Computed values

formula	symmetry	case	functional	adhesion energy per unit area on TiN(001) from r2SCAN DFT [J/m2]	r2SCAN ratio of work of adhesion on TiN(001) to work of cohesion
cubic Li<sub>7</sub>MgCu<sub>4</sub>Ge<sub>3</sub>Si	P-43m	partner: TiN(001)	r²SCAN	1.80	0.79